Calculated properties

r2SCAN+rVV10 run on BaCaSb4 (space group Pm) finished: electric field gradient (EFG) Vzz at barium nuclei = -2.55 ×10²¹ V/m², asymmetry parameter of the electric field gradient at Ba = 0.71, magnitude of the Ba quadrupole coupling constant = 14.5 MHz, highest pure quadrupole resonance frequency of barium = 7.85 MHz, electric field gradient (EFG) Vzz at calcium nuclei = 0.98 ×10²¹ V/m², asymmetry parameter of the electric field gradient at Ca = 0.57